H(ads) on Rh(211) with 2.2 C5H4Et(ads) per nm² already present, in-plane cell area 1.78 nm² by RPBE//rev-vdW-DF2 (remark: the same calculation in rev-vdW-DF2 missed its lab check on clean surfaces; the search may have missed a lower arrangement of the layer) -> formation energy referenced to gas-phase H$_2$ -0.31 eV
a Si vacancy near the interface of SiO2 on Si(111), 4.0 Å into the Si from interface 1, at a site bonded to 4 Si, Fermi level at the VBM of Si, against Si by HSE (remark: one site in one model; a nearby site is lower; a lower state of another sort isn't counted; not checked against measurements) -> defect formation energy in charge state +2 4.55 eV, defect formation energy in charge state +1 4.22 eV, defect formation energy in charge state -1 4.89 eV, defect formation energy in charge state -2 6.04 eV
substitutional N on the O site in amorphous Ga-Zn-O (Ga:Zn = 1:1), at an O site with original bond lengths of 1.85 and 1.89 Å (Ga–O) and 1.97 Å (Zn–O), E$_F$ at the CBM, relative to ½N$_2$ and ½O$_2$ by DD-PBE0 (remark: a learned potential made the glass; not checked against measurements, and a related check on crystals missed; one site in one model) -> formation energy in charge state +1 6.94 eV
CHNC(CH$_3$)NCH* on Al/Ru-terminated RuAl(110) by optB88-vdW//rev-vdW-DF2 (remark: the same calculation in rev-vdW-DF2 missed its lab check; some starts fell apart, so it may be short-lived) -> formation energy relative to CH$_4$(g), NH$_3$(g) and H$_2$(g) 4.13 eV
CpHf(N(CH$_3$)$_2$)3 on Hf/N-terminated HfN(100) by optB88-vdW//rev-vdW-DF2 (remark: the same calculation in rev-vdW-DF2 missed its lab check; some starts fell apart, so it may be short-lived) -> formation energy relative to gas-phase Hf(N(CH$_3$)$_2$)3Cp -2.65 eV, E$_f$ (vs. Hf(s), CH$_4$(g), NH$_3$(g), H$_2$(g)) 6.11 eV
Al(CH3)Cp adsorbed on Al/Cu-terminated η2-CuAl(001) (axes b < c < a) by r²SCAN+rVV10//rev-vdW-DF2 (remark: the same calculation in rev-vdW-DF2 missed its lab check) -> formation energy referenced to solid Al and gas-phase CH$_4$ and H$_2$ 6.34 eV
interstitial O near the interface of HfO2 on Si(001), 6.5 Å into the amorphous HfO2 from interface 1, the upper (001) face of Si against HfO2, bonded to 3 Hf + 1 O at charge 0, bonded to 3 Hf at charge -2, Fermi level at the VBM of Si, against O2 molecules by r²SCAN (remark: one site in one model; includes a wider rearrangement of the stack; its depth differs with its charge; not checked against measurements) -> defect formation energy in charge state -2 -1.47 eV
an O vacancy in amorphous In-Ta oxide (In:Ta = 5:1), mean over sites, Fermi level at the conduction band minimum, against ½O2 by r²SCAN (remark: a learned potential made the glass; not checked against measurements; single trapped electrons weren't searched, and may be lower in hybrids) -> formation energy in charge state +2 2.47 eV
atomic O adsorbed on Mo(321) precovered with 13.2 O per nm², 1.67 nm² cell by rev-vdW-DF2 (remark: this method missed its lab check on clean surfaces; the layer rearranges into a lower form than its reference) -> formation energy w.r.t. H$_2$O(g) + H$_2$(g) -1.89 eV
Al vacancy close to the SiO$_2$/Al$_{0.25}$Ga$_{0.75}$N interface for the two polar orientations of Al$_{0.25}$Ga$_{0.75}$N, 5.8 Å into the Al0.25Ga0.75N from interface 1, the metal face, (0001), of Al0.25Ga0.75N against SiO2, at a site bonded to 4 N, Fermi level at the VBM of Al0.25Ga0.75N, against fcc Al by HISS (remark: one site in one model; a hybrid's energy for a metal is a doubtful reference; not checked against measurements) -> defect formation energy in charge state 0 9.94 eV, defect formation energy in charge state -1 11.86 eV
interstitial H in the Al$_2$O$_3$/Ge(001) interface region, 2.2 Å into the amorphous Al2O3 from interface 2, the lower (001) face of Ge against Al2O3, bonded to 1 O at charge +1, bonded to 1 O at charge -1, Fermi level at the VBM of Ge, against H2 molecules by HISS (remark: one site in one model; the H stays a proton, with its electrons on the stack's own atoms; not checked against measurements) -> defect formation energy in charge state 0 0.00 eV, defect formation energy in charge state -1 0.39 eV
SiH2CH3 adsorbed on Si-terminated PtSi(011) (axes b < a < c) precovered with 4.4 PF3 per nm², 1.58 nm² cell by RPBE//rev-vdW-DF2 (remark: the same calculation in rev-vdW-DF2 missed its lab check on clean surfaces; the layer rearranges into a lower form than its reference; the search may have missed a lower arrangement of the layer) -> formation energy relative to CH$_4$(g), SiH$_4$(g) and H$_2$(g) 1.37 eV, ΔΔE_ads vs. clean surface (positive = weaker binding) 1.60 eV
interstitial H near the interface of Al2O3 on 4H-SiC(0001), 3.8 Å into the amorphous Al2O3 from interface 2, the C face, (000-1), of 4H-SiC against Al2O3, bonded to 2 O at charge +1, bonded to 1 O at charge -1, Fermi level at the VBM of 4H-SiC, against H2 molecules by HISS (remark: one site in one model; includes a wider rearrangement of the stack; not checked against measurements) -> defect formation energy in charge state +1 -1.80 eV
F occupying the oxygen site in a-InGaZnO$_4$ cooled from the melt at 270 K/ps, O site, original bond lengths Ga–O 1.88 Å, In–O 2.18 Å, Ga–O 2.22 Å, In–O 2.30 Å, E$_F$ at the CBM, referenced to ½F$_2$ and ½O$_2$ by DD-PBE0 (remark: a learned potential made the glass; not checked against measurements; one site in one model; may include the glass's own relaxation; includes a lasting rearrangement of the glass) -> formation energy in charge state -1 -0.89 eV
interstitial oxygen near the interface between amorphous HfO$_2$ and the underlying amorphous Al$_2$O$_3$, 5.8 Å deep in amorphous HfO$_2$ measured from interface 1, +2 state with 3 Hf and 1 O neighbours, -2 state with 4 Hf neighbours, E$_F$ = E$_{VBM}$ of a-HfO$_2$, relative to free O$_2$ molecules by r²SCAN (remark: one site in one model; not checked against measurements) -> defect formation energy in charge state +2 0.17 eV, defect formation energy in charge state +1 0.49 eV, defect formation energy in charge state 0 0.67 eV
atomic boron adsorbed on iridium (100) by optB88-vdW//rev-vdW-DF2 (remark: the same calculation in rev-vdW-DF2 missed its lab check) -> formation energy w.r.t. BH$_3$(g) + H$_2$(g) -2.25 eV